Crystal  Case  Functional  Remark  Result
amorphous In-Ga mixed oxide with a molar In-to-Ga ratio of 1:2  Ga atom (with a share of the trapped electrons; neighbours O at 1.90, 1.90 and 1.91 Å; nearest metal Ga at 2.39 Å; 2.25 Å from the defect) at an O vacancy holding one H (charge -1; as H on metal; the missing O was bonded to 3 Ga; nearest metals Ga at 1.9 Å, Ga at 2.2 Å, Ga at 2.5 Å, Ga at 2.5 Å and Ga at 2.9 Å)  r2SCAN ΔSCF  not checked against measurements; a learned potential made the glass; metals trap two of the electrons, and in HSE06 such forms are almost never as stable as charge +1; includes a lasting rearrangement of the glass; without the cell's charged background, about 0.2 eV higher per unit of positive charge  core-electron binding energy shift ΔCEBE of Ga 2p from the Ga mean in the defect-free film -0.64 eV
Al2O3/Al0.25Ga0.75N(0001)  Ga atom (bonded to 1 O at 1.85 Å and 2 N at 1.89 Å; 2.3 Å from the defect's centre; 0.8 Å into the Al0.25Ga0.75N from the interface at the Ga face (0001) of Al0.25Ga0.75N) at an N vacancy with added F (charge +2; 1.4 Å into the Al0.25Ga0.75N from the interface at the Ga face (0001) of Al0.25Ga0.75N) in a stack  r2SCAN ΔSCF on HSE06 geometries  atoms' shifts narrowly missed their lab check; one small model of the interface; the glass has partly ordered  E_B(Ga 2p, with defect) − E_B(Ga 2p, same atom without defect) 1.67 eV
amorphous 1:1:2 indium-gallium-zinc oxide  metal atom (of those within 4 Å) whose 1s level changes most at interstitial H (charge +1)  r2SCAN ΔSCF  not checked against measurements; a learned potential made the glass; without the cell's charged background, about 0.2 eV higher per unit of positive charge; some sites include a lasting rearrangement of the glass  average Ga 2p binding energy shift for 11 sites occupied by Ga, with respect to the Ga average in the defect-free film 0.24 eV; minimum Ga 2p core-level binding-energy shift over 11 Ga sites (relative to the Ga mean in the defect-free film) -0.22 eV; highest Ga 2p core-level shift among 11 Ga sites, relative to the mean Ga 2p binding energy of the defect-free film 0.54 eV; average In 3d binding energy shift for 6 sites occupied by In, with respect to the In average in the defect-free film 0.13 eV; minimum In 3d core-level binding-energy shift over 6 In sites (relative to the In mean in the defect-free film) -0.29 eV; highest In 3d core-level shift among 6 In sites, relative to the mean In 3d binding energy of the defect-free film 0.42 eV
amorphous SiO2 on amorphous InGaZnO4  Ga atom (bonded to 4 O at 1.78 to 1.93 Å; 4.3 Å from the defect's centre; 1.1 Å into the amorphous InGaZnO4 from the interface) at C on O's site with added H (charge +5; 5.2 Å into the amorphous InGaZnO4 from the interface) in a stack  PBEsol ΔSCF on HSE06 geometries  atoms' shifts narrowly missed their lab check; one small model of the interface; includes a wider rearrangement of the stack; an unsure alignment; atoms move off their sites  E_B(Ga 2p, with defect) − E_B(Ga 2p, same atom without defect) 0.58 eV; Ga 2p initial-state shift referenced to the same atom without the defect 0.46 eV; final-state (screening) contribution to the Ga 2p binding energy shift relative to the same atom in the defect-free structure 0.12 eV